DFT results

Al3CuRu2 (space group Cmmm, #65) was studied in r2SCAN, where its middle principal plasma frequency normalised by the highest equals 0.94, its solar-weighted absorptance of a planar surface equals 47 %, its visible light transmittance of a film 200 nm thick equals 0.00 %, its −Re(ε)/Im(ε) at a wavelength of 555 nm equals 0.00, its reflectance R at λ = 555 nm equals 48 % and its ΔR between polarizations at 555 nm equals 11 points.